Computed values

| compound | space group | theory | refraction index | birefringence δ |
|---|---|---|---|---|
| Cs2TeO4 | C2/m | r2SCAN, of the electrons alone, at long wavelengths | 1.627 | 0.015 |
| Rb6W2MoO12 | C2/m | r2SCAN, of the electrons alone, at long wavelengths | 1.600 | 0.013 |
| Rb3LuF6 | C2/c | r2SCAN, of the electrons alone, at long wavelengths | 1.438 | 0.008 |
| Na3AsS4 | Cmc21 | r2SCAN, of the electrons alone, at long wavelengths | 1.831 | 0.056 |
| LiIn4F5 | I4/m | r2SCAN, of the electrons alone, at long wavelengths | 2.577 | 0.287 |
| LaCuTeSe | P3m1 | r2SCAN, of the electrons alone | 3.015 | 0.137 |
| AgZnPO4 | I-4 | r2SCAN, of the electrons alone, at long wavelengths | 1.749 | 0.043 |
| TlAgZrTe3 | Cmc21 | r2SCAN, of the electrons alone, at long wavelengths | 3.726 | 0.717 |
| HfAs2O7 | R-3 | r2SCAN, of the electrons alone, at long wavelengths | 1.674 | 0.031 |
| Tl2Te3 | Pnma | r2SCAN, of the electrons alone, at long wavelengths | 4.409 | 1.393 |
| Ca2SnGeTe4 | Cm | r2SCAN, of the electrons alone, at long wavelengths | 3.750 | 0.634 |
| zircon-type scandium orthoarsenate | I41/amd | r2SCAN, of the electrons alone, at long wavelengths | 1.960 | 0.145 |